Computed values

Formula; Space group; System; Theory; Remark; Electronic DOS in a window of about ±0.4 eV centered on the Fermi energy [states/eV per atom]
Ca2MgPt4Ge3; C222; neutral Ca vacancy, 30-atom cell; DFT-HSE06; -; 0.387
Hf2Ge; I4/mcm; -; rev-vdW-DF2; -; 0.409
La12In3Al; P4/mmm; Ca substituting for La (site 3 of 5), 1 in 24; DFT-PBEsol; -; 1.191
Ag4PdSr; F-43m; lanthanum incorporated on the strontium sublattice (La_Sr), 1 in 4; optB88-vdW; doubtful: the average over energy may be far from the value at the Fermi level itself, and can even change the other way; 0.339